Compound  Space group  Theory  Result
V2SiO5  Fddd  r²SCAN+U  Vzz(V) -8.17 ×10²¹ V/m²; vanadium electric field gradient (EFG) asymmetry parameter 0.66; V NQCC (absolute value) 10.3 MHz; maximum vanadium nuclear quadrupole resonance (NQR) frequency 2.10 MHz; Vzz(Si) 1.11 ×10²¹ V/m²; silicon electric field gradient (EFG) asymmetry parameter 0.03
Ta5Nb2W5  C2/m  r²SCAN  CIELAB lightness 78; CIELAB a* (+ red, − green) 1; CIELAB b* 2; C*ab 3
Na6W6O19(SeO3)2  C2  r²SCAN  me* (DOS) 8.6 mₑ; effective density of states in the conduction band at 300 K 6.3e+20 cm^-3; splitting between the lowest and second-lowest conduction bands 0.11 eV; valence-band hole effective mass 40 mₑ; DOS effective mass m*_DOS (holes) 15 mₑ; effective valence band density of states (300 K) 1.5e+21 cm^-3
SrMgIn2Ga2  P-3m1  r²SCAN  absorption cross section per unit volume of a small sphere in water from 400 to 700 nm 11 μm²/μm³; absorption cross section per unit volume of a small sphere in water from 700 to 1350 nm 3.9 μm²/μm³
RbVS3  Cmc21  HSE06  calculated minimum direct energy gap 1.43 eV; bandgap calculated with spin–orbit coupling (SOC) 1.43 eV
ScCoPdSn  F-43m  r²SCAN  ⟨V_Bader⟩(Sc) 10.5 Å³; ⟨V_Bader⟩(Co) 15.6 Å³; ⟨V_Bader⟩(Pd) 20.2 Å³; ⟨V_Bader⟩(Sn) 20.0 Å³
Y2MnO4(AsO4)  I-4m2  HSE06  largest sphere-integrated Mn moment magnitude 1.55 μ_B
YbRhIn5  P4/mmm  r²SCAN  unscreened Drude plasma energy 4.54 eV; lowest bare plasma energy over all polarisations 4.00 eV; ħω of the lowest plasmon 12.11 eV; −Re(ε)/Im(ε) at a wavelength of 633 nm 0.27; solar absorptance of an opaque sample 36 %; VLT (10 nm film) 18 %